DFT results

formula & case & theory & remark & quadrupole coupling C_Q of ¹⁷O [MHz] & field-gradient asymmetry η \\
\hline
amorphous InGaZnO4 & O atom (of a hydroxyl; neighbours Ga at 2.01 Å (which has 5 O), In at 2.18 Å (4 O); H at 0.986 Å; 0.99 Å from the defect) at interstitial H (charge -1; as a hydroxyl; nearest metals Zn at 2.3 Å, Ga at 2.3 Å, In at 2.6 Å, Ga at 2.7 Å and Ga at 3.2 Å) & r2SCAN meta-GGA & such values missed their lab check; a learned potential made the glass; it may ionize in a larger cell; metals trap two of the electrons, and in HSE06 such forms are almost never as stable as charge +1; includes a lasting rearrangement of the glass & 6.40 & 0.45 \\